First-principles data

According to HISS, a pair made of a C-on-O substitution and the O vacancy (C_O–V_O) in monoclinic HfO₂ (O sites: CN = 4 to Hf, d_avg = 2.20 Å, and CN = 4 to Hf, d_avg = 2.20 Å, M = 1 μB (q = -1), 0 μB (q = -2), metastable at q = -1) (remark: such values missed their lab check) has a vertical emission energy if radiative (electron capture at charge -1) of 0.58 eV and a vertical photoionization energy (electron release from charge -2) of 2.49 eV. At the DD-r2SCAN level, an Os-on-Al substitution (Os_Al) in AlN (overall spin moment 2 μB when the defect charge is +3, 1 μB when it is +2) (remark: such values missed their lab check) shows a vertical emission energy if radiative (electron capture at charge +3) of 4.95 eV, a vertical photoionization energy (electron release from charge +2) of 6.41 eV, a vertical emission energy if radiative (hole capture at charge +2) of 0.24 eV and a vertical photoionization energy (hole release from charge +3) of 1.70 eV. According to DD-r2SCAN, Sc on Si's site next to Sc on Si's site in 4H-SiC in P63mc (on the quasi-cubic site of Si and the quasi-cubic site of Si, net spin 0 μB at charge 0 and 1 μB at charge -1, in a metastable form at charge -1) (remark: the spin is unsure; may be a broken-symmetry spin state; such values missed their lab check) has a vertical emission energy if radiative (electron capture at charge 0) of 2.35 eV, a vertical photoionization energy (electron release from charge -1) of 3.18 eV, a vertical emission energy if radiative (hole capture at charge -1) of 0.32 eV and a vertical photoionization energy (hole release from charge 0) of 1.15 eV. At the DD-r2SCAN level, a Hf-on-Y substitution (Hf_Y) in C-type Y₂O₃ (Y site, CN = 6 (O), d_avg = 2.28 Å, M = 1 μB (q = 0), 0 μB (q = -1), metastable at q = 0) (remark: a lower electronic state was found; the host also self-traps holes; such values missed their lab check) shows a vertical emission energy if radiative (hole capture at charge -1) of 4.86 eV.